First-principles data

According to Meep, on r2SCAN, rhombohedral MnNi4Al2Ge (No. 166) has a photomask dense-line image contrast of 94.9 % and a mask's best-focus shift between two pitches of 6.2 nm.